Simulation summary

We ran BEEF-vdW on the (11-20) surface of RuCoNi2 (P-6m2) (7.6 Å film) and found that its magnetic moment is 0.78 Bohr magnetons per atom. We ran r2SCAN on Co2Pt6Cu5Ni3 (C2) and found that its magnetic moment is 0.48 Bohr magnetons per atom. We ran HSE06 on a sheet of Mg2CoBr6 (P-31m) (1 layer) and found that its magnetic moment is 0.33 Bohr magnetons per atom. When the Co2PtNiCu4 (11-20) surface (P3m1) (3.8 Å film) is calculated with HSE06, the magnetic moment is 0.69 Bohr magnetons per atom. We ran HSE06 on a slab cut parallel to the (10-10) plane of WRu5 (about 8 Å thick ({11-20} on the underlying hexagonal axes), with Co for the outermost Ru) and found that its magnetic moment is 0.76 Bohr magnetons per atom. When the Sc2MnRh3 (010) surface (Cmmm) (6.6 Å film) is calculated with r2SCAN, the magnetic moment is 0.75 Bohr magnetons per atom. We ran HISS on the ScTa4Fe5 (101) surface (P4/mmm) (8.9 Å film) and found that its magnetic moment is 0.73 Bohr magnetons per atom. When Mn6GeSi (Pm-3) is calculated with r2SCAN (remark: doubtful: the run may have ended in a false, metastable or unconverged electronic or spin state), the magnetic moment is 1.30 Bohr magnetons per atom. When the (11-20) surface of hcp Ni (P63/mmc) (6.1 Å film) is calculated with PBEsol, the magnetic moment is 0.73 Bohr magnetons per atom. In the lab, Fe0.4Ni0.6 (alloy, Fm-3m) shows a saturation moment per atom of 1.45 μB. When Fe2Ni3 (C2/m) is calculated with r²SCAN+rVV10, the magnetic moment is 1.59 Bohr magnetons per atom. We ran HSE06 on the Cs2OsCl5Br (100) surface (I4mm) (10.9 Å film) and found that its magnetic moment is 0.22 Bohr magnetons per atom. When the Fe2Pd6Cu (100) surface (Fmmm) (3.9 Å film) is calculated with HSE06, the magnetic moment is 1.00 Bohr magnetons per atom. When a slab cut parallel to the (100) plane of Mn3Ga2Al2 (about 8 Å thick (on the ordered crystal's own axes), with Tl for the outermost Al) is calculated with vdW-DF-cx, the magnetic moment is 1.17 Bohr magnetons per atom. When the Co5Ni (10-10) surface (P-62m) (14.8 Å film) is calculated with HSE06 (remark: doubtful: the run may have ended in a false, metastable or unconverged electronic or spin state), the magnetic moment is 1.78 Bohr magnetons per atom. We ran PBEsol+SOC on the NpAs2 (100) surface (P4/nmm) (9.8 Å film) and found that its magnetic moment is 0.82 Bohr magnetons per atom. When the FeCo2Al3 (101) surface (P4/mmm) (10.7 Å film) is calculated with r2SCAN, the magnetic moment is 0.59 Bohr magnetons per atom.